According to HSE06, PtAu3 (space group P4/mmm) has a formation energy of 0.01 eV per atom. At the PET-MAD-S 1.6 (machine-learned potential) level, CaCd2ZnSe4 (space group R3m) (under 4 GPa pressure) shows a volume of 26.7 Å³ per atom. At the HSE06 level, TlLiCd3O4 (space group Cm) shows a calculated band gap of 2.26 eV. According to r2SCAN, NaCdPO4 (space group I-4) (remark: doubtful) has a hole mass (harmonic mean over directions) of 4.669 m_e. According to LDA, TiAgZn2 (space group Fm-3m) has a density of states within about 0.2 eV of the Fermi level of 0.593 states/eV per atom and a mean Fermi velocity of 3.458 10⁵ m/s. At the HSE06 level, TlTeS (space group P1) (+2.25% biaxial strain in the (001) plane) shows a calculated smallest direct gap of 1.681 eV. According to r2SCAN, CsAgI2 (space group P4/nmm) has a hole mass (harmonic mean over directions) of 0.673 m_e. According to DD-r2SCANH, zirconium molybdate (ZrMo2O8) (space group C2/m) has a calculated band gap of 5.36 eV. According to r2SCAN, ZnHgSe2 (space group P3m1) has a formation energy of -0.51 eV per atom. At the r2SCAN level, Al3PAs2 (space group P63mc) shows a formation energy of -0.66 eV per atom. According to PET-OMat-S+D3(BJ) (machine-learned potential), TiNiGe (space group Pnma) (+0.75% biaxial strain in the (001) plane) (remark: without LO-TO splitting) has a highest zone-center phonon frequency of 320 cm⁻¹. At the QSGW level, AlPS2Se2 (space group P1) shows a calculated band gap of 3.60 eV. At the mBEEF level, Rb2ZrClI2Br3 (space group Fmm2) (remark: doubtful) shows a mean electron effective mass of 1.84 electron masses. At the r2SCAN level, ZrSnO4 (space group Cmmm) (1 + 1 superlattice) shows a mean lattice thermal conductivity at 300 K of 29.10 W/(m K) and a mean lattice thermal conductivity at 300 K with a single isotope of each element of 29.91 W/(m K). According to LDA, Na2CaHfTe4 (space group P2/m) (at 8 GPa) (remark: without LO-TO splitting) has a highest zone-center phonon frequency of 264 cm⁻¹. According to r2SCAN, SnPAsO6 (space group P312) (keeping the SnVAsO6 lattice) has a mean distance to the nearest neighbour of 1.813 Å and a mean distance from the P site to its 6 nearest neighbours of 1.733 Å. At the PET-MAD-S 1.6 (machine-learned potential) level, Zr6N (space group P-31m) shows a volume of 20.9 Å³ per atom. At the r2SCAN+D3(BJ) level, zirconium disulfide (ZrS2) (space group R-3m) (-1% biaxial strain parallel to (0001)) shows a lattice constant a of 3.637 Å, a lattice constant c of 53.21 Å, a density of 3.808 g/cm³, a mean distance to the nearest neighbour of 2.555 Å, a shortest distance from S to its first shell of neighbours of 2.555 Å and a longest distance from S to its first shell of neighbours of 2.555 Å. Experimentally, unstrained ZrS2 (phase not stated) has a density of 3.87 g/cm³ (hexagonal). According to PBEsol, InAlS3 (space group R3c) has a bulk modulus of 88 GPa. At the PBEsol level, Al3Tl2P3S3 (space group Pm) shows a shear modulus (Hill average) of 19.56 GPa, a Young's modulus (Hill average) of 51.16 GPa, a Poisson's ratio (Hill average) of 0.308, a longitudinal speed of sound in a polycrystal of 4.009 km/s and a transverse speed of sound in a polycrystal of 2.113 km/s. At the r2SCAN level, BaHBrCl (space group Pm) (-0.5% biaxial strain parallel to (001)) (remark: doubtful: the cell may not be fully relaxed) shows a mean in-plane stress, positive in tension of -0.181 GPa. At the HSE06 level, V2PdN (space group P63/mmc) shows a density of states within about 0.2 eV of the Fermi level of 0.453 states/eV per atom. According to TPSSh, KAgHfF6 (space group P312) has a volume of 19.2 Å³ per atom. At the SevenNet-0+D3(BJ) (machine-learned potential) level, chalcopyrite CuBS2 shows a formation energy of -0.46 eV per atom. According to rev-vdW-DF2, ScCu4In (space group F-43m) (remark: doubtful: it includes the strain energy of another functional's geometry) has a formation energy of -0.28 eV per atom. At the r2SCAN level, Ni2Si3 (space group P6_3/mmc) (keeping the Pt2Si3 lattice) (remark: without LO-TO splitting) shows a highest zone-center phonon frequency of 263 cm⁻¹. At the r2SCAN level, Ag2CdZrS4 (space group I-42m) (remark: without LO-TO splitting) shows a highest zone-center phonon frequency of 362 cm⁻¹. According to HSE12, Y5GaN6 (space group P2/m) has a calculated smallest direct gap of 1.776 eV. At the HISS level, Fe6ZnSi (space group P4/mmm) shows a net magnetic moment of 2.17 μB per atom. According to r2SCAN-L, LaRu2Si2N (space group I4/mmm) has a formation energy of -0.95 eV per atom. According to DD-RSH-CAM, GaSeF (space group C2/m) has a calculated smallest direct gap of 3.981 eV. According to r2SCAN+rVV10, ScCoNi2B2 (space group Cccm) has a density of states within about 0.4 eV of the Fermi level of 0.405 states/eV per atom.